DFT results

Crystal & Space group & Method & Result \\
\hline
Ga$_6$PtLa & P4/mmm & r2SCAN & imaginary part of the dielectric constant due to interband transitions at 3 eV 21; imaginary part of the dielectric constant due to interband transitions at 5 eV 7.0 \\
intermetallic Ca$_2$Pd$_2$ZnGa & Ibam & r2SCAN & imaginary part of the dielectric constant due to interband transitions at 3 eV 5.8; imaginary part of the dielectric constant due to interband transitions at 5 eV 4.2 \\
ordered Hf$_{1.5}$Zr$_{0.5}$Ru & P4/mmm & r2SCAN & imaginary part of the dielectric constant due to interband transitions at 3 eV 14; imaginary part of the dielectric constant due to interband transitions at 5 eV 13 \\
Bi$_2$YLi$_3$ & P-3m1 & r2SCAN & imaginary part of the dielectric constant due to interband transitions at 0.5 eV 0.12; imaginary part of the dielectric constant due to interband transitions at 0.75 eV 0.03; imaginary part of the dielectric constant due to interband transitions at 1 eV 0.44; imaginary part of the dielectric constant due to interband transitions at 1.25 eV 4.3; imaginary part of the dielectric constant due to interband transitions at 1.5 eV 11; imaginary part of the dielectric constant due to interband transitions at 2 eV 16 \\
Sn$_2$Ni$_8$Ge & Immm & r2SCAN & imaginary part of the dielectric constant due to interband transitions at 3 eV 7.8; imaginary part of the dielectric constant due to interband transitions at 5 eV 7.7 \\
CaHgPb & P63/mmc & r2SCAN & imaginary part of the dielectric constant due to interband transitions at 3 eV 11; imaginary part of the dielectric constant due to interband transitions at 5 eV 4.3 \\
Ti4W2Si3C3 & C2/c & r2SCAN & imaginary part of the dielectric constant due to interband transitions at 0.5 eV 93; imaginary part of the dielectric constant due to interband transitions at 0.75 eV 44; imaginary part of the dielectric constant due to interband transitions at 1 eV 28; imaginary part of the dielectric constant due to interband transitions at 1.25 eV 21; imaginary part of the dielectric constant due to interband transitions at 1.5 eV 20; imaginary part of the dielectric constant due to interband transitions at 2 eV 17 \\
RhLa$_2$Te & R-3m & r²SCAN+rVV10 & imaginary part of the dielectric constant due to interband transitions at 3 eV 13; imaginary part of the dielectric constant due to interband transitions at 5 eV 9.1 \\
BiAlSe2 & C2/c & r²SCAN+rVV10 & imaginary part of the dielectric constant due to interband transitions at 0.5 eV 0.32; imaginary part of the dielectric constant due to interband transitions at 0.75 eV 0.18; imaginary part of the dielectric constant due to interband transitions at 1 eV 0.60; imaginary part of the dielectric constant due to interband transitions at 1.25 eV 1.4; imaginary part of the dielectric constant due to interband transitions at 1.5 eV 2.5; imaginary part of the dielectric constant due to interband transitions at 2 eV 9.1 \\
Zn$_2$AgCu$_2$ & P4/mbm & r2SCAN & imaginary part of the dielectric constant due to interband transitions at 3 eV 11; imaginary part of the dielectric constant due to interband transitions at 5 eV 4.4 \\
Al$_7$U$_4$Si$_5$ & I4/mmm & r2SCAN & imaginary part of the dielectric constant due to interband transitions at 0.5 eV 109; imaginary part of the dielectric constant due to interband transitions at 0.75 eV 65; imaginary part of the dielectric constant due to interband transitions at 1 eV 47; imaginary part of the dielectric constant due to interband transitions at 1.25 eV 36; imaginary part of the dielectric constant due to interband transitions at 1.5 eV 31; imaginary part of the dielectric constant due to interband transitions at 2 eV 22 \\
Ir$_3$Zr$_2$Ca & P4/mmm & r2SCAN & imaginary part of the dielectric constant due to interband transitions at 0.5 eV 58; imaginary part of the dielectric constant due to interband transitions at 0.75 eV 43; imaginary part of the dielectric constant due to interband transitions at 1 eV 38; imaginary part of the dielectric constant due to interband transitions at 1.25 eV 30; imaginary part of the dielectric constant due to interband transitions at 1.5 eV 23; imaginary part of the dielectric constant due to interband transitions at 2 eV 13 \\
SnPdTi & P6$_3$/mmc & r2SCAN & imaginary part of the dielectric constant due to interband transitions at 3 eV 14; imaginary part of the dielectric constant due to interband transitions at 5 eV 9.8 \\
Zn$_3$AuNi & P2$_1$/m & r2SCAN & imaginary part of the dielectric constant due to interband transitions at 3 eV 15; imaginary part of the dielectric constant due to interband transitions at 5 eV 5.9 \\
CaBi & C2/m & r²SCAN+rVV10 & imaginary part of the dielectric constant due to interband transitions at 3 eV 11; imaginary part of the dielectric constant due to interband transitions at 5 eV 7.5 \\
Ta$_2$TiB$_6$ & P6/mmm & r2SCAN & imaginary part of the dielectric constant due to interband transitions at 0.5 eV 43; imaginary part of the dielectric constant due to interband transitions at 0.75 eV 35; imaginary part of the dielectric constant due to interband transitions at 1 eV 25; imaginary part of the dielectric constant due to interband transitions at 1.25 eV 21; imaginary part of the dielectric constant due to interband transitions at 1.5 eV 18; imaginary part of the dielectric constant due to interband transitions at 2 eV 16 \\